DFT results

* a-SiCN:H with 39 at.% H (modeled as Si₃₆N₂₂C₂₈H₅₄), reaction Si-N + NH3 → Si-NH2 + H-N of one molecule with one Si-N bond, N bound to 3 Si is displaced from Si with 2 N and 2 C ligands, at a single representative 1.72 Å bond forming Si–N–Si angles of 113° and 121°: r2SCAN+rVV10 (remark: not checked against measurements; the glass is a bond-switching model) pre-reactive complex energy relative to the separated reactants (free molecule and empty glass) -0.41 eV
* porous organosilicate glass (SiCOH) with two methyl groups to three Si (modelled as Si27C18O45H54), reaction Si-O + HBr → Si-Br + H-O of one molecule with one Si-O bond, at one 1.61 Å bond picked as typical, with the attacked Si bonded to 4 O, and the leaving O to 2 Si at an angle of 143° to the bond: r2SCAN+rVV10 (remark: not checked against measurements; the glass is a bond-switching model) pre-reactive complex energy relative to the separated reactants (free molecule and empty glass) -0.39 eV